Task: estimate the r2SCAN+rVV10 result for NbSSe (space group R3m) (4 + 4 superlattice).
Answer: mean density of states in a window of roughly ±0.4 eV centred on E_F 0.703 states/eV per atom